{"formula": "α-cristobalite SiO2(101) with 4.9 × 10¹⁴ OCH3 cm⁻²", "case": "etch step (*O)3Si(OCH3) + HF(g) + NH3(g) → (*O)3SiF + CH3OH(g) + NH3(g) (HF replacing OCH3, with NH3 as the proton's relay), 1.63 nm² surface cell", "xc": "HSE06-D3(BJ)//r²SCAN+rVV10 with a CCSD(T) cluster correction", "remark": "r2SCAN+rVV10 missed its lab check on barriers; the saddle covers only part of the step", "E_a (from the adsorbed state) [eV]": 0.56, "transition-state energy relative to the separated reactants [eV]": -0.37, "backward activation energy E_a,b (adsorbed products as reference) [eV]": 0.60, "max(E_later − E_earlier) over all pairs of states on the reaction pathway, desorption included [eV]": 0.73}